First-principles data

Formula; Space group; Case; Functional; Remark; Result
Rb1 S2 Sb1; P-1, no. 2; Cr_Sb center, Wyckoff position 2i (0.28, 0.99, 0.59); DFT-HSE06; further charges may be stable; "(+/0) level relative to the valence band maximum 0.24 eV; (+/0) level's depth below the conduction band minimum 2.45 eV; (0/-) level relative to the valence band maximum 1.35 eV; (0/-) level's depth below the conduction band minimum 1.34 eV"
m-HfO2; -; Lu_Hf-Al_Hf pair; DFT-HSE06; the host may rearrange around Al_Hf–Lu_Hf(0); "(0/2-) level relative to the valence band maximum 1.28 eV; (0/2-) level's depth below the conduction band minimum 4.40 eV"
Al5 As3 S3; Pmm2, no. 25; F_S center, site 1b, x/a = 0, y/b = 0.5, z/c = 0.81; DD-RSH-CAM; -; "(+/-) level relative to the valence band maximum 2.38 eV; (+/-) level's depth below the conduction band minimum 0.29 eV"
zircon (ZrSiO4); -; La_Zr-Al_Si pair; DFT-HSE06; the host may rearrange around Al_Si–La_Zr(+1); "(+/-) level relative to the valence band maximum 0.63 eV; (+/-) level's depth below the conduction band minimum 5.82 eV"
monoclinic ZrO2; P21/c, no. 14; Zn_Zr center; r2SCAN with HSE06 band edges; further charges may be stable; "(0/2-) level relative to the valence band maximum 1.27 eV; (0/2-) level's depth below the conduction band minimum 3.93 eV"
K6 O7 Si2; P21/c, no. 14; V_K center, Wyckoff position 4e at (0.47, 0.15, 0.09); r2SCAN with HSE06 band edges; further charges may be stable; "(0/-) level relative to the valence band maximum 1.57 eV; (0/-) level's depth below the conduction band minimum 3.68 eV"
As4 Si1 Sn1 Zn2; I-4, no. 82; H_i center; DFT-HSE06; -; "(+/-) level relative to the valence band maximum 0.90 eV; (+/-) level's depth below the conduction band minimum 0.47 eV"
Ca3 O6 W1; R-3, no. 148; Li_Ca center; r2SCAN with HSE06 band edges; -; "(0/-) level relative to the valence band maximum 1.59 eV; (0/-) level's depth below the conduction band minimum 3.28 eV"